DFT results

Formula  System  Theory  Result
polar orthorhombic (Pca21) ZrO2 with Mg on 3.12% of the cation sites and compensating vacancies on 1.56% of the O sites  clamped to the polar phase's (111) plane at -3% biaxial strain, in its own lowest orientation, one quasi-random Zr31MgO63 cell  r²SCAN+rVV10  average QTAIM atomic charge of Mg 1.76 e; average QTAIM atomic charge of Zr 2.68 e; average QTAIM atomic charge of O -1.35 e
polar orthorhombic (Pca21) Hf0.5Zr0.5O2 with Mg on 3.12% of the cation sites and compensating vacancies on 1.56% of the O sites  (001) film at -2% biaxial strain, one quasi-random Zr16Hf15MgO63 cell  r²SCAN+rVV10  average QTAIM atomic charge of Mg 1.76 e; average QTAIM atomic charge of Hf 2.72 e; average QTAIM atomic charge of Zr 2.68 e; average QTAIM atomic charge of O -1.36 e
polar orthorhombic (Pca21) HfO2 with Mg on 3.12% of the cation sites and compensating vacancies on 1.56% of the O sites  (001) film at +3% biaxial strain, one quasi-random Hf31MgO63 cell  r²SCAN+rVV10  average QTAIM atomic charge of Mg 1.76 e; average QTAIM atomic charge of Hf 2.73 e; average QTAIM atomic charge of O -1.37 e